Calculated properties

The band of the in-plane vibration of H bonded to three W (mixed with the up-and-down vibration of H bonded to three W; the higher in wavenumber of 2 such; one mode per cell) at the reacting site after the step EtSH → SEt* + H* (EtSH dissociates at a bond to H) on bare W(110) (1.1 nm² cell) was studied in DFT (PBEsol) (remark: such values missed their lab check in r2SCAN+rVV10; the product may have lower forms), where its vibrational frequency in the harmonic approximation equals 919 cm⁻¹.
Within HSE06 at r2SCAN's lattice, a complex of B incorporated on the Al sublattice and Ge incorporated on the Al sublattice (B_Al–Ge_Al) in wurtzite aluminum nitride (charge -1, Cs symmetry, local vibrational mode: the only one, mainly a stretch of N-B) is found to have a vibrational frequency in the harmonic approximation of 1358 cm⁻¹.
The band of the bend of SiH bonded to three C (6 modes per cell) beside the reacting site before the step SiH4(g) → SiH3* + H* (at two bonded surface atoms (bare Si and bare C)) on otherwise H-terminated 4H-SiC(11-20) (1.1 nm² per periodic cell) was studied in r2SCAN+rVV10 (remark: less sure, as it couples to atoms that were held), where its intensity-weighted harmonic frequency ΣI_iω_i/ΣI_i equals 803 cm⁻¹ and its harmonic wavenumber with deuterium substituted for hydrogen equals 601 cm⁻¹.
Within rev-vdW-DF2, the band of the O-H stretch of weakly hydrogen-bonded OH bonded to Si (the lower in wavenumber of 2 such; 3 modes per cell) at the reacting site before the step O-SiMe3* + BCl3 → O-BCl2* + SiMe3Cl (earlier: SiMe3(NMe2) binds at O-H and loses NMe2 as HNMe2) on low-cristobalite SiO2(101) (single-silanol coverage: 4.9 nm⁻²) (1.6 nm² per periodic cell) (remark: such values missed their lab check in r2SCAN+rVV10) is found to have an intensity-weighted harmonic frequency ΣI_iω_i/ΣI_i of 3536 cm⁻¹.
The band of the symmetric N-C stretch of CH3 bonded to N (mixed with the Si-O stretch of O bonded to two Hf and Si; the higher in wavenumber of 2 such; one mode per cell) at the reacting site after the step SiMe2(NMe2)2 → SiMe2(NMe2)* + NMe2* on bare (-111) surface of monoclinic HfO2 (1.3 nm² per periodic cell) was studied in DFT (PBEsol) (remark: such values missed their lab check in r2SCAN+rVV10; the product may have lower forms), where its vibrational frequency in the harmonic approximation equals 973 cm⁻¹.
C on Al's site next to Si on Al's site in alpha-Al2O3 [R-3c] (charge -1, C1 symmetry, local vibrational mode: the 3rd highest of 5) was studied in RPBE at r2SCAN's lattice (remark: its lab check passed, but had no case like this), where its vibrational frequency in the harmonic approximation equals 999 cm⁻¹.
The band of the bend of OH bonded to two Zn (the lower in wavenumber of 2 such; one mode per cell) at the reacting site after the step O-H* + Si(OEt)4 → O-Si(OEt)3* + EtOH on amorphous InGaZnO4 with 6.9 OH per nm² (1.2 nm² cell) was studied in DFT (PBEsol) (remark: such values missed their lab check in r2SCAN+rVV10; one small patch, and a learned potential made the glass; the product may have lower forms), where its vibrational frequency in the harmonic approximation equals 867 cm⁻¹.
The band of the bend of CH bonded to two C and Ru (the 5th highest in wavenumber of 5 such; one mode per cell) at the reacting site after the step Si-H* + Ru(EtCp)(dmpd) → Si-Ru(EtCp)* + Hdmpd (dmpd = 2,4-dimethylpentadienyl) on Si(100)-(2×1), with one H on each dimer atom (1.2 nm² cell) was studied in r2SCAN+rVV10 (remark: the product may have lower forms), where its vibrational frequency in the harmonic approximation equals 801 cm⁻¹ and its harmonic wavenumber with deuterium substituted for hydrogen equals 620 cm⁻¹.
A complex of C incorporated on the O sublattice and Si incorporated on the Hf sublattice (C_O–Si_Hf) in ordered Hf0.5Zr0.5O2 [Pc, No. 7] (polar orthorhombic phase, Hf and Zr in alternate (001) planes, charge +2, at a 4-fold site of O, C1 symmetry, local vibrational mode: the highest of 3) was studied in DFT (r2SCAN) (remark: its lab check passed, but had no case like this), where its vibrational frequency in the harmonic approximation equals 997 cm⁻¹, its harmonic frequency with ¹³C substituted for ¹²C at the defect C atom equals 970 cm⁻¹, its wavenumber ν̃ in the harmonic approximation (Si-30 replacing Si-28 on the defect's Si site) equals 994 cm⁻¹ and its ω_harm (¹⁶O→¹⁸O, one O at 1.44 Å from defect C) equals 989 cm⁻¹.
The band of the antisymmetric Si-N stretch of N bonded to Hf and three Si (the higher in wavenumber of 2 such; 2 modes per cell) at the reacting site after the step N-H* + HfCl4 → N-HfCl3* + HCl on a-Si3N4 with NH2 and NH surface densities of 4.3 and 4.3 nm⁻² (1.2 nm² per periodic cell) was studied in r2SCAN+rVV10 (remark: such values missed their lab check in r2SCAN+rVV10; one small patch, and a learned potential made the glass; the product may have lower forms), where its intensity-weighted harmonic frequency ΣI_iω_i/ΣI_i equals 874 cm⁻¹.
A complex of Zr incorporated on the La sublattice and H at an interstitial site (Zr_La–H_i) in A-type lanthanum oxide (charge 0, C1 but nearly Cs symmetry, local vibrational mode: the 5th highest of 5, mostly of atoms other than the defect's H) was studied in DFT (r2SCAN) (remark: its lab check passed, but had no case like this; the structure may be metastable in r2SCAN; may lie within the host's longitudinal optical band), where its vibrational frequency in the harmonic approximation equals 560 cm⁻¹.
Within rev-vdW-DF2, the band of the S-H stretch of weakly hydrogen-bonded SH bonded to Ge (the higher in wavenumber of 2 such; one mode per cell) at the reacting site after the step S-H* + Hf(NMe2)4 → S-Hf(NMe2)3* + HNMe2 on Ge(100)-(2×1) with 0.5 ML SH and 0.5 ML H (one of each on every dimer, SH all on one side of the row) (1.3 nm² per periodic cell) (remark: the product may have lower forms) is found to have a vibrational frequency in the harmonic approximation of 2501 cm⁻¹.